cubic PbTe(110) on top of tetragonal CuInSe$_{2}$(110) by r2SCAN+rVV10 -> work of separation 0.482 J/m², shortest distance across 2.86 Å, interface dipole -0.852 eV